First-principles data

At the PBE0@PBE level, a 2D slab of ordered MoS$_{0.5}$Se$_{1.5}$ (under an in-plane biaxial strain of +0.75%) (remark: doubtful) shows an electron affinity of 3.60 eV.

According to PBE+D3(BJ), MoSTe (space group R3m, No. 160) (under biaxial strain of +1.2% in the (0001) plane) has a volume of 20.5 Å³ per atom.